Computed values

Compound & Symmetry & Theory & Remark & Heat of formation [eV atom⁻¹] \\
\hline
rhombohedral KLaO$_2$ & #160 & r²SCAN & - & -2.9 \\
cubic NbRh$_7$ & #225 & HSE & - & -0.3 \\
Cs2KOBr & P4/mmm & r²SCAN & - & -1.5 \\
tetragonal SrScRu$_2$Ge$_2$ & #99 & MS0 & - & -0.6 \\
HfSn2GeO8 & Pmmm & GGA-PBEsol & - & -2.1 \\
orthorhombic LuSBr & #59 & HSE & doubtful: it includes the strain energy of another functional's geometry & -2.2 \\
orthorhombic W$_2$IrPt & #25 & r²SCAN+SOC & - & -0.3 \\
Li2Tl2STeSe2 & P1 & MACE-MPA-0+D3(BJ) (machine-learned potential) & - & -0.6 \\